Simulation summary

Compound, System, Method, Remark, Energy of the +1/0 transition level relative to the valence-band edge of InAs [eV], Energy of the +1/-1 transition level relative to the valence-band edge of InAs [eV], Energy of the 0/-1 transition level relative to the valence-band edge of InAs [eV]
interstitial H near the interface of HfO2 on In-terminated InAs(001), "4.7 Å into the amorphous HfO2 from interface 2, the lower cation-terminated (001) face of InAs against HfO2, bonded to 1 O at charge +1, bonded to 2 Hf at charge -1", HISS, one site in one model; one charge is only metastable; the same calculation in HSE06 missed its lab check, 3.07, 1.35, -0.38